When a surface O atom (bonded to 3 Si; 3.6 Å below the adsorbate-free surface's top heavy atom) beside intact adsorbed BF3 on dehydrated a-SiO2 surface carrying free OH groups (1.4 per nm²) alongside strained, exposed Si atoms (coverage 0.69 per nm²) is calculated with r2SCAN+rVV10 (remark: one small patch, and a learned potential made the glass; the surface is metastable, as it has a lower form; at best metastable, as a reacted form is lower), the minimum bond distance r_min(O–Si) is 1.73 Å and the maximum O–Si bond length is 1.93 Å.